First-principles data

| compound | symmetry | system | method | remark | result |
|---|---|---|---|---|---|
| Au6Nb3Ta | Amm2 | - | DFT-LDA | - | N(E) within ~0.4 eV of EF 0.723 states/eV per atom |
| Ta3TiC2Sn2 | P3m1 | - | r2SCAN meta-GGA | - | 300 K lattice-scattering resistivity in the basal plane 14.95 micro-ohm cm; phonon contribution to the c-axis resistivity at 300 K 68.85 micro-ohm cm; electron-phonon coupling parameter 0.465; electron MFP at 300 K 6.520 nm |
| Ti2Sn3S7Se3 | P3m1 | +1.5% uniaxial strain along [11-20], other dimensions held | rVV10 | - | lowest zone-center optical phonon frequency (negative if imaginary) 14.64 cm⁻¹ |
| B2 NiMn | Pm-3m | +1.6% uniaxial strain along [110], other dimensions held | DFT (PBEsol) | without LO-TO splitting | ω_max(Γ) 258 cm⁻¹ |
| BaAuIn3 | I4mm | -2% biaxial strain in the (110) plane | PET-MAD-S 1.6 (machine-learned potential) | - | lowest zone-center optical phonon frequency (negative if imaginary) 47.33 cm⁻¹ |
| Al2InScN4 | P-4m2 | - | SCAN | - | reciprocal of the direction-averaged inverse hole effective mass 1.006 m_e |
| Ga2Ir4ZrHf | Cmmm | - | DFT-LDA | doubtful: it includes the strain energy of another functional's geometry | ΔE_mix vs. I4/mmm HfIr2Ga and I4/mmm ZrIr2Ga 0.240 meV atom⁻¹ |
| LaAgO3 | Ama2 | - | DD-RSH-CAM | - | calculated energy band gap 3.6 eV |
| AuCa2Sb | Fm-3m | - | r2SCAN meta-GGA | - | mass density 6.279 g/cm3; mean nearest-neighbour distance 3.248 angstrom; unit cell dimension a 7.500 angstrom; avg. NN distance at the Sb site (8 neighbors) 3.248 angstrom |
| MgBaGe | P4/nmm | - | LAK | - | N(E) within ~0.2 eV of EF 0.080 states/eV per atom |
| Ba2O8I3Br | C2 | - | HSE06 hybrid DFT | doubtful: it includes the strain energy of another functional's geometry | ΔE_mix vs. Ccce BaO4Br2 and Ccce BaO4I2 0.077 meV atom⁻¹ |
| Ba2CaSb2 | P-3m1 | - | vdW-DF-cx | - | C13 19.37 GPa; C33 49.19 GPa; C44 14.68 GPa; νH 0.384; longitudinal sound velocity vl (polycrystalline) 2.924 km/s; speed of sound (shear waves, polycrystal) 1.269 km/s |